BiCrS2Br2 (Pmm2), sheet, 1 layer / rev-vdW-DF2 / ΔH$_f$: -0.65 eV atom⁻¹
MgZn2O3 (P31m), Ag substituting for Mg, 1 in 6 / GGA-PBE / net magnetic moment of the simulation cell (spin only): 1 μ_B / maximum local spin moment: 0.265 μ_B
ordered Ge$_{0.5}$SiSn$_{0.5}$C (Cm, monoclinic) / GGA-PBEsol / ΔH$_f$: 0.31 eV atom⁻¹
ilmenite-type magnesium metagermanate / GGA-PBEsol / cell parameter a: 4.962 Å / cell parameter along the c axis: 13.76 Å / D$_{calc}$: 4.923 g/cm3 / avg. NN distance r$_{NN}$: 1.902 Å / closest atom–atom distance: 1.872 Å; vs experimental value: a = 4.936, c = 13.76 Å (ilmenite, high-pressure form), density = 4.97 g/cm³ (ilmenite)